Computed values

* cubic CaVO3 (space group Pm-3m): PBEsol magnetic moment 0.05 μB per atom
* Mg6Si2NF (space group Fm-3m, no. 225), -1.6% biaxial strain parallel to (111): LDA energy relative to the unstrained cell 4.155 meV/atom, mean in-plane stress, positive in tension -2.748 GPa
* La6PAs5 (space group C2/m, no. 12): PET-MAD-S 1.6 (machine-learned potential) volume 28.8 Å³ per atom
* Cu2MnGeS2Te2 (space group C2, no. 5): PBEsol volume 22.2 Å³ per atom
* Ca2Fe2N3 (space group C2/m, no. 12): r²SCAN theoretical band gap 0.00 eV
* MgCrMn2B4 (space group Pmmm): HSE06 elastic Debye temperature 871.3 K
* Cu2In3Sn (space group Cmmm): PBEsol formation energy 0.19 eV per atom
* Co4Ag3 (space group I4/mmm, no. 139): r²SCAN (remark: doubtful: it relaxed to a cell whose proportions differ from the given one's by over 8%) volume 13.8 Å³ per atom
* RhFeP2 (space group P21/m, no. 11): PBEsol theoretical band gap 0.00 eV
* PbTaNbO6 (space group P1, no. 1): HSE06 lattice constant a 3.856 Å, lattice constant b 5.367 Å, lattice constant c 7.455 Å, density 7.138 g/cm³, mean distance to the nearest neighbour 1.935 Å
* CoNi6AgAl8 (space group Cmmm, no. 65): optB88-vdW (remark: doubtful: it includes the strain energy of another functional's geometry) formation energy -0.54 eV per atom
* rubidium uranate (Rb2UO4) (space group I4/mmm, no. 139): HSE06 density 5.906 g/cm³, mean distance to the nearest neighbour 2.282 Å, lattice constant a 4.368 Å, lattice constant c 13.94 Å, mean distance from the Rb site to its first shell of neighbours 2.959 Å; vs experimental value: a = 4.345, c = 13.83 Å (K2MgF4 type)